tetragonal MgTaPdAu [#99] | r2SCAN | density 12.74 g/cm³ | mean distance to the nearest neighbour 2.794 Å | lattice constant a 2.937 Å | lattice constant c 7.682 Å | mean distance from the Pd site to its 12 nearest neighbours 2.836 Å
tetragonal YZr4Mn5 [#123] | PBEsol | density 7.390 g/cm³ | mean distance to the nearest neighbour 2.736 Å | lattice constant a 3.191 Å | lattice constant c 16.08 Å | mean distance from the Zr site to its first shell of neighbours 2.848 Å